First-principles data

a regular O atom (as a self-trapping site) near the interface of amorphous Al2O3 on amorphous InGaZn4O7 (layer: amorphous InGaZn4O7, distance from interface 1: 5.6 Å, bonded atoms: 1 In + 2 Zn) was studied in HSE (remark: one site in one model; the glass itself may hold the carrier; this method missed its lab check), where its transition level above valence band of amorphous InGaZn4O7 (+1/0) equals 0.18 eV, its transition level below conduction band of amorphous InGaZn4O7 (+1/0) equals 2.30 eV, its transition level above valence band of amorphous Al2O3 (+1/0) equals -0.13 eV and its transition level below conduction band of amorphous Al2O3 (+1/0) equals 5.57 eV.